B-type O3Y2, at 600 kelvin | r2SCAN | lattice thermal conductivity: 2.5 W m-1 K-1 | lattice contribution to thermal conductivity in the isotopically pure limit: 2.5 W m-1 K-1 | κL at 100 nm grain size: 2.1 W m-1 K-1 | thermal diffusivity α (lattice only): 0.87 mm²/s | CV per unit volume: 2.85 MJ/(m³ K) | anharmonic phonon line width in % of frequency (heat-capacity-weighted average): 8.0
hexagonal barium gallium oxide (BaGa4O7) [#176], at 600 kelvin | r2SCAN | lattice thermal conductivity along the a axis: 3.0 W m-1 K-1 | b-axis lattice thermal conductivity: 3.0 W m-1 K-1 | lattice thermal conductivity along the c axis: 3.0 W m-1 K-1
rhombohedral ordered CdSe0.25S0.75 [#160] | r2SCAN + SOC | undoped electrical conductivity over relaxation time along the a axis at 600 K: 7.8e-05 ×10¹⁸ per Ω m s | undoped electrical conductivity over relaxation time along the a axis at 900 K: 0.0050 ×10¹⁸ per Ω m s | intrinsic σ/τ along c at 600 K: 6.2e-05 ×10¹⁸ per Ω m s | intrinsic σ/τ along c at 900 K: 0.0041 ×10¹⁸ per Ω m s
monoclinic As3Cd2Ge2P [#5] | r2SCAN+rVV10 | cv at 298 K: 0.296 J/(g K)
BaHf(BO3)2 [R-3c] | r2SCAN | band center of the strongest IR absorption: 1238 cm-1 | IIR of the strongest band: 6920 km/mol | total IR intensity: 10377 km/mol | max. polar LO freq.: 1405 cm-1
MgFeGe2O6 [C2/c] | r2SCAN+U | √⟨u²⟩ per Cartesian component for Mg at 0 K: 0.051 angstrom | √⟨u²⟩ per Cartesian component for Fe at 0 K: 0.041 angstrom | √⟨u²⟩ per Cartesian component for Ge at 0 K: 0.035 angstrom | √⟨u²⟩ per Cartesian component for O at 0 K: 0.054 angstrom
orthorhombic barium zinc arsenide (Ba2ZnAs2) [#36] | r2SCAN+rVV10 | √⟨u²⟩ per Cartesian component for Ba at 298 K: 0.115 angstrom | √⟨u²⟩ per Cartesian component for Zn at 298 K: 0.120 angstrom | √⟨u²⟩ per Cartesian component for As at 298 K: 0.108 angstrom
ErPdSb [F-43m], holes | HSE06 | (S²σ/τ)_max at room temperature: 7.9 ×10¹⁰ W/(m K² s) | (S²σ/τ)_max at T = 600 K: 21 ×10¹⁰ W/(m K² s) | (S²σ/τ)_max at T = 900 K: 36 ×10¹⁰ W/(m K² s)